Calculated properties

Compound  Symmetry  System  Theory  Mean lattice thermal conductivity at 300 K by the Boltzmann equation in a learned potential [W/(m K)]  Lattice thermal conductivity in its best direction at 300 K by the Boltzmann equation in a learned potential [W/(m K)]  Lattice thermal conductivity in its worst direction at 300 K by the Boltzmann equation in a learned potential [W/(m K)]  Ratio of the best direction's lattice thermal conductivity to the worst's at 300 K by the Boltzmann equation in a learned potential  Mean lattice thermal conductivity with one isotope of each element at 300 K by the Boltzmann equation in a learned potential [W/(m K)]  Mean width of the phonons, as a share of their frequency, at 300 K by the Boltzmann equation in a learned potential [%]
MgPdO3  R-3  temperature: 300  Boltzmann equation in PET-MAD, on a structure that the potential relaxed and DFT didn't  20.38  22.52  16.10  1.40  20.94  0.87